First-principles data

Q: What does r²SCAN give for a (11-20) slab of ordered Sn<sub>0.5</sub>Ge<sub>0.5</sub>Se<sub>0.5</sub>Te<sub>0.5</sub> (R3m) (thickness t = 8.4 Å)?
A: The VBM depth below vacuum is 4.95 eV.

Task: estimate the DFT-LDA result for a (100) slab of ferroelectric orthorhombic ZrO<sub>2</sub> (thickness t = 8.0 Å).
Answer: VBM depth below vacuum 7.33 eV

Task: estimate the GGA-PBE result for the (10-10) surface of MgZnSe2 (P63mc) (10.8 Å film).
Answer: VBM depth below vacuum 5.77 eV

Task: estimate the WC result for a (0001) slab of hexagonal Na<sub>3</sub>Bi (P6<sub>3</sub>/mmc) (thickness t = 19.3 Å).
Answer: VBM depth below vacuum 2.80 eV

Q: What does HSE give for a (11-20) slab of ordered AlP<sub>0.5</sub>As<sub>0.5</sub> (R3m) (thickness t = 13.9 Å)?
A: The VBM depth below vacuum is 5.93 eV.

Task: estimate the DFT-LDA result for a sheet of In6Se5S (Cm) (1 layer).
Answer: VBM depth below vacuum 6.08 eV

Q: What does GGA-PBEsol give for a (11-20) slab of ordered In<sub>0.25</sub>Al<sub>0.75</sub>N (P3m1) (thickness t = 6.4 Å)?
A: The VBM depth below vacuum is 5.50 eV.

Q: What does HSE06@PBE give for a (110) slab of ordered Ba<sub>0.5</sub>Sr<sub>0.5</sub>FCl (Imma) (thickness t = 4.3 Å)?
A: The VBM depth below vacuum is 8.51 eV.

Task: estimate the r2SCAN+D3(BJ) result for the (001) surface of Na2Be2O3 (P21/c) (12.3 Å film).
Answer: VBM depth below vacuum 4.91 eV

Q: What does DFT-LDA give for the (100) surface of LaAlO3 (I4/mcm) (5.4 Å film)?
A: The VBM depth below vacuum is 6.12 eV.

Q: What does GGA-PBE give for the (110) surface of HfSiO4 (F-43m) (5.8 Å film)?
A: The VBM depth below vacuum is 5.38 eV.

Task: estimate the PBE+D3(BJ) result for a nanosheet of 4H-SnS<sub>2</sub> (2 ML).
Answer: VBM depth below vacuum 6.70 eV
When SnS2 (P-3m1) is measured, the ionisation energy is 6.44 eV (single crystal, 300 K, slight surface contamination, possible band bending, XPS).